Calculated properties

tetragonal KPt₂B (P4/mmm) by r2SCAN+rVV10 => magnetic moment 0.0 μB per atom
BaCaMg4N4 (P-3m1) by DFT-r2SCAN => calculated E_g 1.2 eV
Hf5In2B8 (C2/m) by DFT-r2SCAN => mass density 10.83 g/cc, energy above the convex hull of competing phases 40 meV atom⁻¹, cohesive energy 6.61 eV atom⁻¹, electronic DOS g(E_F) 0.21 per eV per atom
CaHg3Cd3O6(OH)Cl (C2/m), (001) surface, against: GaN by r2SCAN+rVV10 => semilocal IP 8.50 eV, semi-local DFT electron affinity (EA) 7.58 eV
monoclinic KLiGe₂O₅ (P2₁/c) by DFT-r2SCAN => self-trapping energy of the hole polaron 1.13 eV, depth of the in-gap state of the self-trapped hole 2.47 eV
rhombohedral Tm₂Rh₃Ge (R3̄m), (202̄5) face by DFT-r2SCAN => workfunction 3.7 eV
PbGe7O16 (P2), (10-1) surface by DFT-r2SCAN => surface energy per unit area 0.8 J m-2
MgBeTe2 (I-42d) by the study of doping limits (r2SCAN, against HSE06's band edges) => p-type doping limit relative to the valence band maximum -0.29 eV, n-type pinning energy below the CBM 0.62 eV
orthorhombic strontium zirconium selenide (SrZrSe₃) (Pnma) by the study of doping limits (r2SCAN, against HSE06's band edges) => p-type doping limit relative to the valence band maximum 0.29 eV, n-type pinning energy below the CBM -0.31 eV
epsilon1-tricopper germanide, (010) face by the study of adsorption in HSE06+D4 (starting from r2SCAN's structures) => HSE06+D4 adsorption energy of sulfur -0.77 eV
EuY7Si7O24(PO4) (P1) by DFT-r2SCAN => incompressibility 107 GPa
triclinic NaAgNi₂V₂O₈ (P1̄) by r2SCAN+rVV10 => magnetic moment 0.0 μB per atom